Computed values

| Formula | Space group | System | Functional | Remark | Result |
|---|---|---|---|---|---|
| rhombohedral YOF | R-3m | interstitial Ag | r2SCAN | this charge state isn't settled | r$_{min}$(Ag–O), charge state q = +4 2.07 Å |
| yttrium aluminum garnet (Y$_3$Al$_5$O$_{12}$) | - | substitutional silver impurity at the aluminum site, at the 16a Wyckoff position with 6 O nearest neighbours, average distance 1.92 Å | DD-RSH-CAM | - | r$_{min}$(Ag–O), charge state q = +2 1.96 Å; displacement of Ag from the lattice site in charge state +2 0.00 Å; r$_{min}$(Ag–O), charge state q = +1 1.98 Å; displacement of Ag from the lattice site in charge state +1 0.00 Å; r$_{min}$(Ag–O), charge state q = 0 2.10 Å; displacement of Ag from the lattice site in charge state 0 0.00 Å |
| bixbyite scandium sesquioxide | - | substitutional silver impurity at the scandium site, at the 8a Wyckoff position with 6 O nearest neighbours, average distance 2.12 Å | r2SCAN | - | r$_{min}$(Ag–O), charge state q = +2 2.02 Å; displacement of Ag from the lattice site in charge state +2 0.02 Å |